First-principles data

Task: estimate the HSE result for ordered Sn0.25Si0.25Ge0.5 [Pmm2, orthorhombic].
Answer: theoretical energy gap 0.3 eV

Task: estimate the HSE result for BaPd2Te4 [P21/m].
Answer: theoretical energy gap 0.7 eV